PBE0+D3(BJ)-ATM gives HfPdSi (Pnma) (at 5 GPa) a computed bandgap of 0.00 eV. When unstrained In2O3 (corundum type, R-3c) is measured, the band gap is 3.0 eV (approximate). DFT (PBE) predicts that rh-indium oxide (+2% biaxial strain in the (0001) plane, other dimensions held) has a computed bandgap of 0.65 eV. r2SCAN meta-GGA gives ordered AlAs₀.₅P₀.₅ (P4̄m2) (-1% uniaxial strain along [110]) a computed bandgap of 1.54 eV. HSE06 hybrid DFT gives an isolated sheet of Ge₂Bi₂S₅ a computed bandgap of 1.18 eV.